DFT results

With DD-r2SCAN, we obtain for a magnesium-on-hafnium substitution in monoclinic HfO₂ (N↑ − N↓ equivalent to 1 μB at q = -1 and 0 μB at q = -2) (remark: one charge is never the lowest (negative U)) a (-/2-) defect level above the top of the valence band of 1.56 eV and a (-/2-) defect level below the bottom of the conduction band of 5.02 eV.

Calculations on w-GaN:Sb with Sb at 8.33% of cation sites (no applied stress, one SQS realization with cell contents Ga₄₄Sb₄N₄₈, uniformly poled (one domain)) with PBEsol (remark: not checked against measurements; the gap is narrow, which makes responses unsure) yield an elastic stiffness constant C11 of 285 GPa, an elastic stiffness constant C12 of 109 GPa, an elastic stiffness constant C13 of 96 GPa, an elastic stiffness constant C33 of 331 GPa and an elastic stiffness constant C44 of 80 GPa.

With ωB97X-D3(BJ), we obtain for gaseous GeMe2Br2 (name: dibromodimethylgermane) a Ge–C distance (center to ligand) of 1.932 Å, a Ge–Br distance (center to ligand) of 2.300 Å, a θ(Br–Ge–Br) of 107 °, a bond angle ∠(Br–Ge–C) of 108 ° and a θ(C–Ge–C) of 117 °.

Calculations on InMe3 adsorbed on bare bixbyite Y2O3(111) (coverage 0.52 per nm², intact) with RPBE-D3//r2SCAN+rVV10 (remark: not checked against measurements) yield a binding energy to the surface (negative if bound) of -1.64 eV.

Calculations on the surface dissociation step CH₃C(CH₂)CH₃* + * → CH₃C(CH)CH₃* + H* on Al/Co-terminated CoAl(110) with harmonic transition-state theory on rev-vdW-DF2 (remark: this method missed its lab check on barriers) yield a log10 kf(200 °C) in s⁻¹ of 10.8, a log10 kf(300 °C) in s⁻¹ of 11.3, a log10 kf(400 °C) in s⁻¹ of 11.6, a log10 kb (s⁻¹ per site, unit coverages) at 300 °C of 8.4 and a log10 of the reactive sticking probability at 300 °C of 0.0.

Calculations on the reaction Ru(tmm)(CO)3* → Ru(CO)3* + tmm* on Ru(0001) precovered with 3.1 tmm per nm² (1.59 nm² cell, tmm: trimethylenemethane) with optB88-vdW//rev-vdW-DF2 (remark: the same calculation in rev-vdW-DF2 missed its lab check on clean surfaces' barriers; only an estimate, as no saddle converged; it binds differently on the clean surface; the clean surface's value is doubtful) yield a change in apparent activation energy relative to the clean surface, both measured from the gas phase of 4.83 eV.

Calculations on a hydrogen–carbon defect pair (Hᵢ–C(Si)) in beta-Si₃N₄ (P6₃/m, no. 176) (N↑ − N↓ equivalent to 1 μB at q = 0 and 0 μB at q = -1, higher-lying local minimum at q = -1) with HISS (remark: one charge is never the lowest (negative U); it has rearranged away from the named sites; this method missed its lab check) yield a (0/-) defect level above the top of the valence band of 4.76 eV and a (0/-) defect level below the bottom of the conduction band of 1.86 eV.

Calculations on a Ga atom (bonded to 4 O; 3.75 Å from the defect) at an O vacancy (charge +2; the missing O was bonded to 3 In and 1 Zn; nearest metals In at 2.2 Å, In at 2.2 Å, In at 2.4 Å, Zn at 2.9 Å and In at 3.6 Å) in a-In–Ga–Zn–O with cation ratio In:Ga:Zn = 2:1:1 with r2SCAN (remark: not checked against measurements; a learned potential made the glass; includes a lasting rearrangement of the glass; without the cell's charged background, about 0.2 eV higher per unit of positive charge; with the core hole its sign may differ) yield a Ga 1s XPS binding energy shift (initial-state approximation) referenced to the mean of all Ga sites in the defect-free film of -0.24 eV and an initial-state contribution to the Ga 1s binding energy shift, referenced to the same atom with no defect present of 0.15 eV.

With r2SCAN ΔSCF on r2SCAN+rVV10 geometries, we obtain for a surface Al atom (bonded to 6 Ru and 3 Al, and to O of the adsorbate; level with the adsorbate-free surface's top heavy atom) beside reacted N2O (split into N2 (on Ru) and O (on Al and Ru)) on bare RuAl(110) (coverage 1.00 per nm²) (remark: its lab check passed, but had no case like this; other products may be lower) an Al 2p3/2 core-level shift with respect to the substrate line of 0.44 eV, an initial-state contribution to the substrate-referenced aluminum 2p3/2 binding-energy shift of 0.40 eV and a final-state relaxation term in BE(Al 2p3/2) − BE(substrate Al 2p3/2) of 0.04 eV.

Calculations on a chromium–aluminum defect pair (Crᵢ–Al(Si)) in diamond cubic Si (Fd3̄m, no. 227) (charge 0, spin 5/2, about C3v symmetry, nucleus: Si with 4 Si at 2.36 Å, 4.53 Å from the atom with the most spin, mean of 3 alike) with HSE06 yield a site spin magnetisation (Voronoi-cell integration) of 0.008 electrons, a net s-electron spin within the atom's projector augmented-wave sphere of 0.001 electrons, an atomic p spin population ρp (PAW sphere) of 0.001 electrons and a d-projected spin magnetization within the atom's PAW sphere of 0.001 electrons.

Calculations on F on C's site next to a vacancy of Si in 4H-SiC (P63mc) (on the hexagonal site of C and the quasi-cubic site of Si, net spin 1 μB at charge 0 and 0 μB at charge -1) with r2SCAN (remark: such values missed their lab check) yield a ΔE_rel at q = 0, initial geometry q = -1 of 0.27 eV, a HR factor, q = 0, starting at the q = -1 geometry of 3.7, an effective phonon energy at charge 0, 0/-1 configuration coordinate of 63 meV, a ΔE_rel at q = -1, initial geometry q = 0 of 0.33 eV, a HR factor, q = -1, starting at the q = 0 geometry of 4.2 and an effective phonon energy at charge -1, 0/-1 configuration coordinate of 70 meV.

Calculations on the dissociation of adsorbed MoBr₄ into adsorbed MoBr₃ and Br on N-precovered Mo(110) (8.0 N atoms per nm²) (cell cross-section 1.12 nm^2) with r2SCAN+rVV10//rev-vdW-DF2 (remark: the same calculation in rev-vdW-DF2 missed its lab check on clean surfaces' barriers; the saddle has no imaginary mode on a rigid slab; the layer rearranges into a higher form than its reference, and a lower one may exist) yield a saddle-point energy with respect to the gaseous reactant of -3.00 eV.

With HSE06 on r2SCAN+rVV10 geometries, we obtain for Si impurity replacing Hf at the 180° DW on (110) in the polar o-phase (Pca2_1) of Hf₀.₅Zr₀.₅O₂ (with the tetragonal pattern reversed and the polar layers in register, cations ordered in planes that alternate along c, charge 0, defect at (0.5, 0.5, 0) of the non-polar parent's cell, one defect per 74 Å² of wall, wall moving with oxygen crossing the cation plane) (remark: not checked against measurements; depends on the cell's width) a total barrier to moving the same area of domain wall with no defect present of 0.283 eV.

With PBEsol, we obtain for SrTiO₃ perovskite with 2 Sc on Ti sites and 1 oxygen vacancy per 4 f.u. (energetically most favorable arrangement found, stress-free monoclinic cell (Cm)) (remark: not checked against measurements) a lowest non-acoustic phonon frequency at the gamma point (19-atom cell, LO-TO splitting omitted) of 70 cm-1 and an ω_max(Γ) (optical modes, 19-atom cell, no LO-TO splitting) of 813 cm-1.

Calculations on Zn and Ti co-doped wurtzite AlN (16.7% and 16.7% of cation sites, respectively) ((0001)-oriented film at -1% biaxial strain, single Al₃₂Zn₈Ti₈N₄₈ special quasirandom structure) with LDA (remark: not checked against measurements) yield an a-axis lattice constant of 3.111 Å and a unit-cell dimension along the c axis of 5.029 Å.

With HSE06, we obtain for LiSr₂Ge₃ (Pnnm, no. 58) (after r2SCAN structural relaxation, unit cell with c < a < b) a resistivity–mean free path product for transport along a, constant-λ approximation of 81.7 ×10⁻¹⁶ Ω m², a ρλ along the b axis at constant λ of 1230 ×10⁻¹⁶ Ω m², a (ρ₀λ)_c, constant mean free path of 20.4 ×10⁻¹⁶ Ω m² and a ρλ product (constant mean free path, from the direction-averaged conductivity) of 48.4 ×10⁻¹⁶ Ω m².

Calculations on an unsupported nanowire of diameter 1.46 nm with its axis along [100], made of RhAl (Pm3̄m, no. 221) (38-atom Al₁₉Rh₁₉ repeat unit) with PBEsol on rescaled r2SCAN geometries yield a density of states at the Fermi level of 0.285 states/(eV atom).

With r2SCAN+rVV10, we obtain for the reaction Si-O + HF → Si-F + H-O of one molecule with one Si-O bond in carbon-doped oxide (SiCOH) with one CH3 for every three Si (amorphous Si₃₀C₁₀O₅₅H₃₀ model) (for one representative 1.62 Å Si–O bond, attacked Si coordinated by 4 O, leaving O by 2 Si, Si–O–Si angle 132°) (remark: the glass is a bond-switching model; the highest of 2 saddles) a change in zero-point energy from the isolated gas molecule and empty glass to the transition state of 0.02 eV.

Calculations on the etch step (*O)3Hf(OH) + HF(g) → (*O)3HfF + H2O(g) (HF replacing OH; Hf in place of the reacting Si atom) on hydroxylated (101) face of α-cristobalite (SiO₂) bearing 4.9 Q³ silanols per nm² (supercell cross-section 1.63 nm²) with HSE06-D3(BJ)//r2SCAN+rVV10 (remark: r2SCAN+rVV10 missed its lab check on barriers; a barrierless path may exist; a higher saddle may lie on the way; the saddle covers only a later part of the step) yield an Ea from the start of the path of 0.38 eV, a transition-state energy minus the sum of the isolated reactant energies of -1.11 eV and an overall barrier height (greatest energy of any state above any preceding one, desorption steps included) of 1.01 eV.

With TASK, we obtain for a near-interface N dangling bond with two N-Si back bonds in a nitrided-SiO₂/Si(110) stack (0.2 angstroms inside the silicon from interface 2) (remark: one site in one model; the defect moves or rebonds away from this site; the same calculation in HSE06 failed its lab check) an E(+1/0) − EV, with EV of Si of 0.40 eV.

Calculations on the etch step (*Ge)GeCl3 → *GeCl + GeCl2(g) (GeCl2 leaving; once the site has reacted with 2 Cl2) on Si₀.₅Ge₀.₅(100) 2×1 with a single Cl bonded to each dimer atom (Ge site, starting bond distances to Cl/Cl/Cl/Ge = 2.17/2.17/2.18/2.57 Å, 1.22 nm² cell) with HSE06-D3(BJ)//r2SCAN+rVV10 with a ωB97M-V cluster correction (remark: not checked against measurements; includes the strain of a crowded layer; one random arrangement of the alloy) yield a ΔE_rxn (to adsorbed products) of -0.31 eV.

With RPBE//rev-vdW-DF2, we obtain for SiHCl₃* dissociation to SiCl₃* + H* at the (111) surface of nickel (remark: the path may rise further; it probably has a faster way to split; only an estimate, as no saddle converged; further bonds break past the saddle; the reactant is unbound in this method, so this means little; the top lies below the separated reactants or products) an activation energy from the adsorbed reactant of -0.16 eV.

Calculations on an N vacancy with added H near the interface of pseudomorphic Al0.25Ga0.75N on GaN(0001) (1.6 Å into the GaN from interface 1, the Ga face, (0001), of GaN against Al0.25Ga0.75N) with r2SCAN (remark: one site in one model; its depth differs with its charge; not checked against measurements) yield a detachment energy of hydrogen as a free atom, with the charge state staying at +1 of 1.38 eV.

With rev-vdW-DF2//r2SCAN+rVV10, we obtain for an initially bare wurtzite ZnO(101̄0) slab with 1.5 adsorbed HF per nm² (1.34 nm^2 surface supercell) a ΔE_vac vs. the unmodified surface (referenced to the potential deep in the slab) of 0.56 eV.

With RPBE//rev-vdW-DF2, we obtain for the reaction Al(C2H5)2(acac)* → Al(C2H5)2* + acac* on Al-terminated θ-CuAl2(001) (acac: acetylacetonate) (remark: this method puts whole depositions too far uphill; the surface itself rearranges) a reaction energy with each species adsorbed separately of 0.44 eV.

Calculations on aqueous complex formation ([Co(H₂O)₆]^2+ + H₂PO₄^- = [Co(H₂PO₄)(H₂O)₅]^+ + H₂O) (ligand, in any protonation state: phosphate) with ωB97M-V/C-PCM//B3LYP-D4 with no outer waters (remark: the same calculation in ωB97M-V/SMD missed its lab check) yield a binding constant expressed as log10 K at 25 °C of 8.8.

Calculations on a two-atom system of uncharged C and Ti in free space (lowest-energy state found, classical scattering from the repulsive branch, as a function of c.m. collision energy) with scalar-relativistic r2SCAN (remark: not checked against measurements) yield a diffusion cross-section Q⁽¹⁾ at E = 100 eV of 1.88 Å², a diffusion cross-section Q⁽¹⁾ at E = 300 eV of 1.09 Å², a diffusion cross-section Q⁽¹⁾ at E = 1000 eV of 0.474 Å² and a diffusion cross-section Q⁽¹⁾ at E = 3000 eV of 0.188 Å².

With rev-vdW-DF2, we obtain for a Cp overlayer on the (211) face of iridium (cell cross-section 1.82 nm^2) a work function at a coverage of 2.2 per nm² of 3.96 eV, a mean Bader charge per adsorbate at 2.2 per nm² of -0.19 e, a work function at a coverage of 2.7 per nm² of 3.82 eV, a mean Bader charge per adsorbate at 2.7 per nm² of -0.25 e, a work function at a coverage of 3.3 per nm² of 3.64 eV and a mean Bader charge per adsorbate at 3.3 per nm² of -0.30 e.

With CCSD(T)//ωB97X-D3(BJ), we obtain for the gas-phase dissociative ionization e⁻ + GaCl(NH3) → Ga(NH3)⁺ + Cl + 2 e⁻ (remark: not checked against measurements) a 0 K thermochemical limit for the reaction of 9.73 eV.

Calculations on a sulfur–carbon defect pair (S(P)–C(P)) in zinc-blende InP (F4̄3m, no. 216) (charge 0, Cs symmetry, local vibrational mode: the 3rd highest of 3, mainly a stretch of In-C) with r2SCAN yield a Δω_harm (¹²C→¹³C at defect C) of -19.0 cm-1.

With r2SCAN, we obtain for a nitrogen-on-oxygen substitution in sapphire (Al₂O₃) (C1-symmetric defect with net charge +2) a d(N–O) at the defect of 1.481 Å and a total spin moment m_spin of 1 Bohr magnetons.

Calculations on lanthanum-doped wurtzite AlN (8.33% of cation sites) with dopants only in alternate basal planes (Al₄₄La₄N₄₈ supercell, cell shape and volume relaxed to zero stress) with HSE06 yield a stiffened longitudinal acoustic velocity along c of 10.01 km/s.